Computed values

We ran LAK ΔSCF on r²SCAN geometries on an O atom (neighbours Ga at 1.85 Å (which has 4 O), Zn at 1.92 Å (4 O), In at 2.14 Å (5 O), Zn at 2.42 Å (3 O); 2.54 Å from the defect) at an O vacancy (charge 0; the missing O was bonded to 1 Ga and 2 Zn; nearest metals Zn at 1.7 Å, Ga at 1.9 Å, Zn at 2.5 Å, Zn at 3.3 Å and Ga at 3.8 Å) in low-density amorphous structure of InGaZnO₄ at 5.53 grams per cubic centimetre (remark: not checked against measurements; a learned potential made the glass; it may ionize in a larger cell) and found that its O 1s binding energy relative to the average for oxygen in the defect-free film is 0.20 eV.
When NH₃ adsorbed on hydroxylated α-quartz SiO₂(0001) with 9.7 geminal OH groups per nm² (molecularly adsorbed at 0.70 per nm²) is calculated with RPA+rSE@PBEsol//r²SCAN+rVV10 (remark: the same calculation in CCSD(T)-corrected RPA+rSE missed its lab check), the adsorption energy, defined as E(adsorbate/surface) − E(surface) − E(free adsorbate) is -0.52 eV.